Within HSE06 hybrid DFT, neutral antisite Au on the Ni sublattice (AuNi) in AuNiBi$_2$ (space group P$\bar{3}$m1, No. 164) (36-atom supercell) (remark: doubtful) is found to have a density of states within about 0.4 eV of the Fermi level of 0.351 states/eV per atom.
ScTiCu$_4$In$_2$ (space group P4/mmm, No. 123) was studied in r2SCAN meta-GGA, where its density of states within about 0.4 eV of the Fermi level equals 0.329 states/eV per atom.